Calculations on Ba<sub>7</sub>Cr(BO<sub>3</sub>)<sub>6</sub> (P-1, No. 2) with hybrid DFT (HSE06) yield a sizes of the largest moments within atomic spheres (Cr) of 1.77 μB. With hybrid DFT (HSE06), we obtain for Cs<sub>2</sub>Pd<sub>2</sub>RhS<sub>4</sub> (Fmmm, No. 69) a sizes of the largest moments within atomic spheres (Rh) of 0.70 μB. Calculations on Co(OH)F (R3m, No. 160) with hybrid DFT (HSE06) yield a sizes of the largest moments within atomic spheres (Co) of 2.62 μB. Calculations on Tl<sub>2</sub>CeOs<sub>3</sub>O<sub>12</sub> (R-3m, No. 166) with hybrid DFT (HSE06) yield a sizes of the largest moments within atomic spheres (Os) of 0.95 μB and a sizes of the largest moments within atomic spheres (O) of 0.16 μB. Calculations on RuP3O9 (C2/c) with hybrid DFT (HSE06) yield a sizes of the largest moments within atomic spheres (Ru) of 0.64 μB. With hybrid DFT (HSE06), we obtain for C17H15CuNO4 (P-1) a sizes of the largest moments within atomic spheres (Cu) of 0.76 μB. With hybrid DFT (HSE06), we obtain for PbBi<sub>2</sub>NpO<sub>8</sub> (Cmmm, No. 65) a sizes of the largest moments within atomic spheres (O) of 0.26 μB. With hybrid DFT (HSE06), we obtain for KNiPO<sub>4</sub> (Pna2<sub>1</sub>, No. 33) a sizes of the largest moments within atomic spheres (Ni) of 1.70 μB. Calculations on TaWSe<sub>4</sub> (P-6m2, No. 187) with hybrid DFT (HSE06) yield a sizes of the largest moments within atomic spheres (Ta) of 0.36 μB. With hybrid DFT (HSE06), we obtain for GaUF6 (Fm-3m) a sizes of the largest moments within atomic spheres (U) of 0.87 μB. With hybrid DFT (HSE06), we obtain for K<sub>2</sub>CoO<sub>2</sub> (P2<sub>1</sub>/c, No. 14) a sizes of the largest moments within atomic spheres (Co) of 2.34 μB and a sizes of the largest moments within atomic spheres (O) of 0.19 μB. Calculations on Rb2UBrCl6 (P1) with hybrid DFT (HSE06) yield a sizes of the largest moments within atomic spheres (U) of 1.06 μB.